Computed values

[r2SCAN] C3Cr4Nb2 in P-3m1, No. 164: calculated VBM–CBM gap = 0.00 eV
[r2SCAN] Mn6NbV2 in Fmmm, No. 69, (001) slab: workfunction = 3.93 eV